{"compound": "amorphous InGaZnO4 of low density (5.24 g/cm³)", "system": "Zn atom (bonded to 4 O; 3.70 Å from the defect) at interstitial H (charge -1; as a hydroxyl; nearest metals In at 2.6 Å, Zn at 2.6 Å, Ga at 3.0 Å, Ga at 3.0 Å and Ga at 3.1 Å)", "method": "HSE06 on r2SCAN geometries", "remark": "such values missed their lab check; a learned potential made the glass; metals trap two of the electrons, and in HSE06 such forms are almost never as stable as charge +1", "⁶⁷Zn quadrupolar coupling constant C_Q [MHz]": 25.7}
{"compound": "amorphous In-Zn oxide (In:Zn = 1:3)", "system": "Zn atom (bonded to 4 O; 3.85 Å from the defect) at an O vacancy holding one H (charge -1; as H on metal; the missing O was bonded to 1 In and 3 Zn; nearest metals Zn at 1.9 Å, Zn at 2.0 Å, Zn at 2.1 Å, In at 2.1 Å and Zn at 3.0 Å)", "method": "LAK on r2SCAN geometries", "remark": "such values missed their lab check; a learned potential made the glass; it may ionize in a larger cell; metals trap two of the electrons, and in HSE06 such forms are almost never as stable as charge +1", "⁶⁷Zn quadrupolar coupling constant C_Q [MHz]": 35.5}